Within hybrid DFT (HSE06), vacant O site near the boundary between non-crystalline HfO2 and non-crystalline InGa3Zn2O8 (1.7 Å into the amorphous InGa3Zn2O8 from interface 2, at a site bonded to 2 Ga + 1 In + 1 Zn) (remark: one site in one model; one charge is only metastable; the glass itself may hold the carrier; a nearby site is lower; a lower state of another sort isn't counted; not converged with the cell's size; a lower structure may be missing; this method missed its lab check) is found to have a +2/+1 CTL referenced to the VBM of amorphous InGa3Zn2O8 of 3.54 eV, an Ec − E(+2/+1), amorphous InGa3Zn2O8 of -0.68 eV, a +2/+1 CTL referenced to the VBM of amorphous HfO2 of 3.42 eV and an Ec − E(+2/+1), amorphous HfO2 of 2.13 eV. an O vacancy with added H near the interface of amorphous Al2O3 on amorphous InGa3Zn2O8 (1.1 Å into the amorphous InGa3Zn2O8 from interface 1) was studied in DFT (r2SCAN) (remark: one site in one model; a metastable level in HSE06; the glass itself may hold the carrier; the passivant doesn't stay bonded at the defect; includes a wider rearrangement of the stack; the same calculation in HSE06 missed its lab check), where its +2/+1 CTL referenced to the VBM of amorphous InGa3Zn2O8 equals 1.50 eV.